Formula  Case  Method  Remark  Result
an uncharged 180° domain wall in an NbOI2-type monolayer of NbOF2  started within a pair of chains, two walls per 4 cells  GGA-PBEsol  not checked against measurements; the wall may be at a saddle, and functionals differ widely  domain wall formation energy (< 0 when stripe domains are lower in energy) -1.79 meV/Å; DW width, steepest-gradient estimate between rows 2.5 angstrom; maximum polar displacement between domain walls normalized to the single-domain value 1.09
an uncharged 180° domain wall in an SnS-type monolayer of Sn2SeTe (Sn and Se above, Sn and Te below)  started on a row with a lower metal, two walls per 10 cells  r²SCAN+rVV10  not checked against measurements; the wall may be at a saddle, and functionals differ widely  domain wall formation energy (< 0 when stripe domains are lower in energy) 42.16 meV/Å; DW width, steepest-gradient estimate between rows 5.9 angstrom; maximum polar displacement between domain walls normalized to the single-domain value 0.98
uncharged 180° domain wall in the SnS-prototype SnGeS₂ monolayer with germanium and sulfur above and tin and sulfur below  inter-row starting position, two domain walls per 6 cells  GGA-PBEsol  not checked against measurements; the wall may be at a saddle, and functionals differ widely  domain wall formation energy (< 0 when stripe domains are lower in energy) 42.92 meV/Å; maximum polar displacement between domain walls normalized to the single-domain value 0.97
uncharged 180° domain wall in an NbOI2-type monolayer of NbOClBr (Cl and Br on alternate bridges, with the metals paired across Cl)  started within a pair of chains, two walls per 4 cells  r²SCAN+rVV10  not checked against measurements; the wall may be at a saddle, and functionals differ widely  domain wall formation energy (< 0 when stripe domains are lower in energy) 1.20 meV/Å; DW width, steepest-gradient estimate between rows 3.1 angstrom; maximum polar displacement between domain walls normalized to the single-domain value 0.99